r²SCAN+rVV10 run on amorphous Al₂O₃ with 7.2 OH per 100 Å² of surface, reaction [C5H7O2]* + Mo(NtBu)2(NMe2)2 → NMe2* + [C5H7O2]Mo(NtBu)2(NMe2)* (Mo(NtBu)2(NMe2)2 = bis(tert-butylimido)bis(dimethylamido)molybdenum) at a full inhibitor layer of acetylacetone (enol) (bound by Hacac + OH* → C5H7O2* + H2O; 3.6 per nm²), less one molecule per cell,, 1.11 nm² supercell (remark: one patch of a glass that a learned potential made; the slab has a lower form) finished: partial charge of the reacting Al atom at the transition state from Bader analysis = 2.59 e, partial charge of the reacting O atom at the transition state from Bader analysis = -1.34 e, partial charge of the reacting Mo atom at the transition state from Bader analysis = 2.25 e, partial charge of the reacting N atom at the transition state from Bader analysis = -1.19 e